Simulation summary

formula & case & method & remark & result \\
\hline
gas-phase electron-impact dissociative ionization WHCl₄ + e⁻ → H⁺ + WCl₄ + 2e⁻ & - & r²SCAN-D4//ωB97X-D3(BJ) & not checked against measurements & 0 K thermochemical threshold energy 15.54 eV \\
amorphous In-Ga-Zn-O (In:Ga:Zn = 5:1:3) & O atom (bonded to 1 In and 3 Zn; 3.59 Å from the defect) at an O vacancy holding one H (charge +1; as H on metal; the missing O was bonded to 3 In and 1 Zn; nearest metals Zn at 1.6 Å, In at 2.1 Å, In at 2.6 Å, Zn at 3.0 Å and In at 3.0 Å) & HSE06 on r²SCAN geometries & such values missed their lab check; a learned potential made the glass & NQCC C_Q for ¹⁷O 3.01 MHz \\
reaction MoO2Cl2* + H* → MoO2Cl* + HCl* on Si-terminated tetragonal MoSi2(112) precovered with 7.3 H per nm² & periodic surface cell of 1.24 square nanometres & optB88-vdW//rev-vdW-DF2 & the same calculation in rev-vdW-DF2 missed its lab check on clean surfaces' barriers; the surface itself rearranges; the layer rearranges into a higher form than its reference, and a lower one may exist; an adsorbed state may be short-lived; it may split as it lands; the barrier may be far too high, as the path may not begin at the reactant's lowest pose & activation barrier with respect to the separately adsorbed reactants 2.51 eV \\
a-GaZnO (Ga:Zn = 2:1) & O atom (bonded to 2 Ga and 1 Zn; 2.97 Å from the defect) at an O vacancy holding one H (charge +1; as H on metal; the missing O was bonded to 3 Ga; nearest metals Ga at 1.8 Å, Ga at 2.0 Å, Ga at 2.3 Å, Zn at 3.2 Å and Ga at 3.3 Å) & HSE06 on r²SCAN geometries & such values missed their lab check; a learned potential made the glass & NQCC C_Q for ¹⁷O 6.09 MHz \\
NH₂/NH-terminated β-Si₃N₄(0001) (6.0 NH₂ nm⁻², 6.0 NH nm⁻²) & band of the antisymmetric deformation of CH3 bonded to C (mixed with the antisymmetric deformation of CH3 bonded to N; scissor of CH2 bonded to C and N; 7 modes per cell) at the reacting site after the step N-H* + Hf(NEtMe)4 → N-Hf(NEtMe)3* + HNEtMe, slab model with a cell area of 1.5 nm² & r²SCAN+rVV10 & not checked against measurements; the product may have lower forms & IIR per cell (E ⊥ surface) 16 km/mol \\
N interstitial at the Σ3 (111)[1-10] symmetric tilt grain boundary of CsCl-type RuAl & solute coverage of 1.62 nm⁻² & r²SCAN + Landauer transport & this method missed its lab check on pure metals' clean boundaries; the solute hardly binds there; the solute's site lies off the boundary plane; may not be converged & ΔRA relative to the clean boundary -0.18 fΩ m²; resistance–area product (RA) 1.33 fΩ m²; mean electron reflection probability 64.8 %; Landauer G/A 0.4885 ×10¹⁵ S/m² \\
adsorbed AlH(CH₃)₂ on Al-terminated Al₃Ta(110) & - & detailed balance with unit sticking on optB88-vdW//rev-vdW-DF2 & the same calculation in rev-vdW-DF2 missed its lab check on binding energies & log10(k_des/s⁻¹) at 200 °C 1.5; log10(k_des/s⁻¹) at 300 °C 4.4; log10(k_des/s⁻¹) at 400 °C 6.4 \\
initially bare (110)-oriented rutile SnO₂ after replacement of 4.7 × 10¹⁴ O atoms/cm² with 2 Cl per atom removed & reaction O(surface) + 2 HCl(g) → 2 Cl(surface) + H2O(g), in-plane supercell area: 1.29 nm2 & r²SCAN+rVV10 & not checked against measurements; sensitive to the slab's thickness & average reaction energy from zero to this coverage -1.77 eV; mean reaction energy between 3.1 nm⁻² and this coverage -1.14 eV \\
single Ru adatom on the Mo_0.75Ge_0.25 top layer of Mo(110) & - & DFT-PBEsol & the same calculation in r2SCAN+rVV10 missed its lab check on metal adatoms; the added element's arrangement is assumed & energy change on adsorbing an isolated atom on the surface (negative if bound) -6.468 eV \\
reaction Al(Me-amd)(CH3)* → Al(CH3)* + Me-amd* on Ru(10-15) & Me-amd: N,N'-dimethylacetamidinate & harmonic transition-state theory on rev-vdW-DF2 & this method missed its lab check on barriers; no saddle, as the path falls straight to the products & log10 kf(200 °C) in s⁻¹ 12.2; log10 kf(300 °C) in s⁻¹ 12.3; log10 kf(400 °C) in s⁻¹ 12.4; log10 of the backward rate constant in site⁻¹ s⁻¹ at 300 °C and unit coverages 7.8 \\
gas-phase dissociation SiCl(NHMe) → SiCl + NHMe & - & PBE0-D3(BJ)//ωB97X-D3(BJ) & not checked against measurements & BDE(0 K) 4.15 eV \\
NH/NbSi₂(10-12) adlayer system with Si termination & periodic surface cell of 1.53 square nanometres & rev-vdW-DF2 & not checked against measurements; the surface itself rearranges & average formation energy per adsorbed species at 2.0 per square nanometre, relative to NH₃ and H₂ in the gas phase -0.99 eV; average formation energy per adsorbed species at 3.9 per square nanometre, relative to NH₃ and H₂ in the gas phase -0.88 eV; average formation energy per adsorbed species at 5.9 per square nanometre, relative to NH₃ and H₂ in the gas phase -0.73 eV; average formation energy per adsorbed species at 7.8 per square nanometre, relative to NH₃ and H₂ in the gas phase -0.67 eV; average formation energy per adsorbed species at 9.8 per square nanometre, relative to NH₃ and H₂ in the gas phase -0.63 eV; average formation energy per adsorbed species at 13.7 per square nanometre, relative to NH₃ and H₂ in the gas phase -0.52 eV \\